Q: What does r2SCAN+rVV10 give for a free-standing (011) film of 12 cation layers cut from non-polar orthorhombic (Pbcn) ZrO2 (indexed on a 5.0 × 5.6 × 5.2 Å cell, bare) (remark: not checked against measurements; the Pbcn crystal isn't quite a minimum; the film left that phase as it relaxed, and what it became depends on the search)?
A: The ECoN in cation layer 1 from the surface (mean of both sides) is 4.8, the ECoN in cation layer 2 from the surface (mean of both sides) is 6.15, the ECoN in cation layer 3 from the surface (mean of both sides) is 6.4, the ECoN in cation layer 4 from the surface (mean of both sides) is 6.3, the ECoN in cation layer 5 from the surface (mean of both sides) is 6.4 and the ECoN in cation layer 6 from the surface (mean of both sides) is 6.3.

Task: estimate the DFT-r2SCAN result for C on O's site next to Ta on Hf's site in monoclinic HfO2 [P21/c] (charge -2, at a 4-fold site of O, C1 symmetry, local vibrational mode: the only one) (remark: its lab check passed, but had no case like this; may lie within the host's longitudinal optical band).
Answer: harmonic frequency ω 839 cm^-1

Q: What does HSE06 ΔSCF on r2SCAN+rVV10 geometries give for a C atom (in C2H5Zn; bonded to 3 H and C) of the adsorbed product of the step O-SiMe3* + ZnEt2 → O-ZnEt* + SiMe3Et (earlier: SiMe3(NMe2) binds at O-H and loses NMe2 as HNMe2) on (101) surface of α-cristobalite SiO2 with a single-silanol density of 4.9 nm⁻² (coverage 0.61 × 10¹⁴ cm⁻²) (remark: its lab check passed, but had no case like this; the product may have lower forms)?
A: The C 1s XPS binding energy referred to the vacuum level of the surface before adsorption and calibrated to a single measured peak is 290.14 eV.

Q: What does ωB97X-D3(BJ) give for gaseous ZnMe(tBu)⁻ (doublet, anion of: (tert-butyl)(methyl)zinc) (remark: more diffuse functions might bind the anion more; the ion is at best metastable)?
A: The ZPE is 4.180 eV.

Task: estimate the PBEsol on HSE06 geometries result for the point defect N_Si in beta-Si3N4 (charge 0, spin 1/2, about C1 symmetry, nucleus: N with 1 N at 1.41 Å and 2 Si at 1.79 to 1.82 Å, 1.41 Å from the atom with the most spin).
Answer: ¹⁴N isotropic hyperfine coupling constant 3.57 MHz, axial part b of the ¹⁴N hyperfine interaction (A∥ = a_iso + 2b) 7.51 MHz, ¹⁴N nuclear quadrupole coupling constant 5.24 MHz and spin-up minus spin-down electron count in the atom's Voronoi cell 0.141 electrons

Q: What does r2SCAN+rVV10//PBE0-D3(BJ) give for the gas-phase reaction Al(CH3CH(CH2)CH3)Br2 → AlBr2 + CH3CH(CH2)CH3 (remark: not checked against measurements)?
A: The ΔH_rxn at 298 K is 298.7 kJ mol⁻¹.

Q: What does RPBE//rev-vdW-DF2 give for the reaction Ru(C2H5)(Cp)* → Ru(Cp)* + C2H5* on Ru(0001) (remark: no saddle, as the path falls straight to the products)?
A: The energy barrier of the proposed pathway from the adsorbed reactant is 0.24 eV.

Task: estimate the LAK on r2SCAN geometries result for an O atom (bonded to 1 In and 2 Ga at 1.89 to 2.22 Å) in amorphous InGaZnO4 of low density (4.75 g/cm³) (defect-free, quenched sample 4) (remark: such values missed their lab check; a learned potential made the glass).
Answer: ¹⁷O quadrupole coupling constant (C_Q) 4.49 MHz

Q: What does DFT-HSE06 give for Mo2OsB2 [Pnnm, orthorhombic] (DFT-r2SCAN optimised structure, c0 < a0 < b0)?
A: The Sharvin conductance per unit area through the (001) plane is 0.730 ×10¹⁵ S/m², the Sharvin conductance per unit area through the (100) plane is 0.492 ×10¹⁵ S/m², the Sharvin conductance per unit area through the (010) plane is 0.588 ×10¹⁵ S/m², the Sharvin conductance per unit area through the (110) plane is 0.529 ×10¹⁵ S/m², the Sharvin conductance per unit area through the (101) plane is 0.687 ×10¹⁵ S/m² and the Sharvin conductance per unit area through the (011) plane is 0.714 ×10¹⁵ S/m².

Task: estimate the DFT (LDA) result for (Ca, Sn)-codoped w-AlN with Ca on 4.17% and Sn on 4.17% of cation sites (fully relaxed Al44Ca2Sn2N48 supercell, one special quasi-random structure) (remark: the same calculation in r2SCAN+rVV10 missed its lab check).
Answer: thickness-extensional coupling factor squared, k_t² 8.6 %

Q: What does DFT-HSE06 give for the point defect V_N in sinoite (Si2N2O) (charge -2, spin 1/2, about C1 symmetry, nucleus: Si with 1 O at 1.72 Å, 2 N at 1.88 to 1.98 Å and 2 Si at 2.36 to 2.37 Å, with the most spin)?
A: The spin-up minus spin-down electron count in the atom's Voronoi cell is 0.278 electrons, the s-orbital spin population in the atom's PAW sphere is 0.046 electrons, the atomic p spin population ρp (PAW sphere) is 0.054 electrons and the d-projected spin magnetization within the atom's PAW sphere is 0.018 electrons.

Q: What does PBEsol + defect scattering theory give for the point defect V_Al in Al3Zr [I4/mmm, tetragonal] (Al 4e site, D0_23 structure) (remark: not checked against measurements)?
A: The Δρ0,avg/c in the dilute limit is 19.1 μΩ cm per at.%.

Task: estimate the r2SCAN+rVV10 result for Pca2₁ Hf0.5Zr0.5O2 with 6.25% Ge on the cation sites (biaxially strained (+2%) (111) film, single Hf15Zr15Ge2O64 SQS, coherent polarization reversal, O-crossing path through Pbcm (cation planes traversed)) (remark: not checked against measurements).
Answer: polarization switching barrier 195.1 meV per formula unit, reaction energy of polarization switching, E_final − E_initial, without dopant rearrangement 6.9 meV per formula unit, switched charge density along c divided by two (Ps) 83.0 μC/cm2 and spontaneous polarization Ps perpendicular to the film plane 47.4 μC/cm2

Q: What does LAK + Landauer transport give for the Ir2Si-terminated MnP-type IrSi(101) / 4 atomic planes of hcp Ru(0001) / Ir2Si-terminated MnP-type IrSi(101) junction (listed from the bottom up, matched at 3:12:3 surface cells, strained by up to 2.8%, close-packed rows parallel, the two leads aligned) (remark: the same calculation in r2SCAN missed its lab check on sharp joins of pure metals; an idealized interface; may not be converged; a lower structure may exist)?
A: The specific resistance (resistance × area) is 8.41 fΩ m², the mean reflection coefficient for electrons is 65.0 % and the area-normalized Landauer conductance is 0.07733 ×10¹⁵ S/m².

Q: What does DFT-r2SCAN give for the planar-constrained layered hexagonal phase of GaN with 4.17% of the cations replaced by Be and 4.17% of the anions by O (fully relaxed Ga46Be2N46O2 supercell, one special quasi-random structure) (remark: not checked against measurements)?
A: The lattice parameter a is 3.277 Å and the lattice parameter c is 4.789 Å.

Q: What does PBE0-D3(BJ)//ωB97X-D3(BJ) give for gaseous FeI2 (name: iron diiodide) (remark: not checked against measurements; probably a little low, as the bonds to iodine come out too short)?
A: The EA_vert is 2.21 eV and the vertical electron detachment energy of the anion is 2.25 eV.

Task: estimate the DFT-r2SCAN result for diffusion of the interstitial C along the Σ5 (210)[001] symmetric tilt grain boundary in CsCl-type NiAl (remark: not checked against measurements).
Answer: activation energy for migration along [001] 1.20 eV, activation energy for migration along [1-20] 1.26 eV, lowest-direction migration energy relative to bulk 0.77 eV and migration barrier in the easiest direction minus the bulk's, plus the segregation energy -1.20 eV

Task: estimate the DFT-r2SCAN result for O vacancy near the amorphous SiO2/amorphous InGaZnO4 interface (model 2) (1.8 Å into the amorphous SiO2 from interface 1, total charge 0, reaction: Si-Si + HCl → Si-Cl + H-Si) (remark: one path at one site in one model; may include a change elsewhere in the stack; not checked against measurements).
Answer: ΔEIS vs. neutral site + HCl(g) 0.82 eV, TS energy referenced to the separated reactants, neutral site and gas-phase HCl 1.15 eV and formation energy of the final state from the neutral site and gas-phase HCl -2.42 eV

Task: estimate the r2SCAN+rVV10//rev-vdW-DF2 result for N–Si bond scission of SiN* to N* + Si* over the Si termination of tetragonal MoSi2(112) (remark: the same calculation in rev-vdW-DF2 missed its lab check; the surface itself rearranges; the saddle has no imaginary mode on a rigid slab).
Answer: energy barrier for the surface reaction from the adsorbed initial state 0.58 eV

Q: What does PW6B95-D3(BJ)//ωB97X-D3(BJ) give for the gas-phase MoOF4···SiF(OH)(OSiH3)2 reactant complex leading to MoO(OSiF(OSiH3)2)F3 + HF (singlet; second reactant: a molecular model of a silanol beside a fluoride; surface modeled: silica) (remark: not checked against measurements)?
A: The ΔH_298 with respect to the isolated reactants is -72.5 kJ mol⁻¹.

Task: estimate the DFT-PBEsol result for w-ZnO:Ca with Ca at 41.7% of cation sites (fully relaxed, single Zn28Ca20O48 SQS, single domain) (remark: not checked against measurements).
Answer: piezoelectric coefficient e33 2.10 C/m2, piezoelectric coefficient e31 -0.60 C/m2, piezoelectric coefficient e15 -0.36 C/m2 and e31,f -2.70 C/m2

Task: estimate the RPBE//rev-vdW-DF2 result for the elementary step Al(CH3)Cl2* + * → AlCl2* + CH3* on W(110) (remark: no saddle, as the path falls straight to the products).
Answer: energy barrier of the proposed pathway from the adsorbed reactant 0.43 eV and energy of the highest point on the proposed path relative to the gas-phase reactant -0.91 eV

Q: What does DFT-r2SCAN give for the Si adatom on the mixed Ni/Si-terminated NiSi(010) surface (MnP structure) (unreconstructed) (remark: not checked against measurements; its lowest form is Si on Ni's site plus Ni adatom; this ideal face wouldn't be stable in equilibrium)?
A: The effective formation energy at 300 °C relative to the stoichiometric bulk crystal is -0.19 eV.

Q: What does DFT-r2SCAN give for the point defect H_i in Ta [Im-3m, cubic] (108-atom host supercell)?
A: The highest eigenvalue of the force-dipole tensor is 3.7 eV.

Q: What does ωB97M-V//ωB97X-D3(BJ) give for the gas-phase dissociation PO⁻ → P⁻ + O (remark: not checked against measurements)?
A: The energy change on dissociation at 0 K is 6.50 eV.

Task: estimate the LAK result for Li2BaMg2Ge2 [R-3m, rhombohedral] (r²SCAN geometry) (remark: its Fermi surface is small, so slight doping could change this greatly).
Answer: vF (Fermi-surface average) 2.49 ×10⁵ m/s

Task: estimate the RPBE//r2SCAN+rVV10 result for the reaction Ga* + 3 F* + SiCl4(g) → Ga vacancy + GaF2Cl(g) + SiFCl3(g) at a top Ga atom (originally bonded to 5 F) on amorphous GaF3 (cell area 1.39 nm²) (remark: r2SCAN+rVV10 missed its lab check on which materials etch; one site of one small amorphous model).
Answer: overall reaction energy, normalised to the number of atoms removed 0.83 eV

Task: estimate the scalar-relativistic r2SCAN result for an isolated pair of neutral Ar and Cd atoms (lowest electronic state found, positive if the Cd end is positive).
Answer: μ at 0.25 Å separation -0.36 D, μ at 0.3 Å separation -1.59 D, μ at 0.35 Å separation -2.28 D, μ at 0.4 Å separation -3.90 D, μ at 0.5 Å separation -3.01 D and μ at 0.6 Å separation -3.28 D

Task: estimate the HSE06 on r2SCAN geometries result for an O atom (bonded to 3 Ga at 1.85 to 1.92 Å) in a-In-Ga-O (cation ratio In:Ga = 1:5) (pristine structure from quench run 1) (remark: such values missed their lab check; a learned potential made the glass).
Answer: ¹⁷O quadrupole coupling constant (C_Q) 4.81 MHz

Q: What does LC-ωPBE-D3(BJ)/SMD//B3LYP-D4 give for the aqueous cleavage of the Si-Si bond of SiH(GeH3)(SiH3)-SiH3 (a cluster model of SiGe) by HF2⁻ (3 further explicit waters, etchant at 1 mol/L, associative path) (remark: this method missed its lab check)?
A: The G_rel of the reactant complex (RC) at 25 °C, with the infinitely separated reactants set to zero is 31.5 kJ mol⁻¹, the first transition-state free energy referenced to the reactants at infinite separation (silicon–fluorine bond formation, 25 °C) is 73.1 kJ mol⁻¹, the free energy ΔG of the reaction intermediate referenced to infinitely separated reactants (adduct, 25 °C) is 70.6 kJ mol⁻¹, the ΔG‡ of TS2 for Si–Si scission with 2 H transfers at 25 °C, measured from the separated reactants is 137.4 kJ mol⁻¹ and the ΔG of the product complex vs. separated reactants (25 °C) is -28.9 kJ mol⁻¹.

Task: estimate the r2SCAN+rVV10 result for isolated Co atom on defective free-standing ML 1T-HfS2 (one V_S, upper S sublayer) (adsorbed from above) (remark: the spin state depends on the k-mesh).
Answer: Hirshfeld-partitioned spin magnetization on Co 1.98 μB and total spin moment of the cell 1 μB

Task: estimate the r2SCAN+rVV10 result for rutile TiO2 with 1 Al for Ti and 1 F for O in 8 formula units (lowest arrangement found, (110) film clamped to the lattice of SnO2, space group P1) (remark: not checked against measurements).
Answer: average distance from Al to its bonded neighbors 1.957 Å, shortest nearest-neighbour bond length at Al sites 1.906 Å, ECoN(Al) 6, largest aluminum shift from the ideal position 0.09 Å, average distance from Ti to its bonded neighbors 1.920 Å and shortest nearest-neighbour bond length at Ti sites 1.751 Å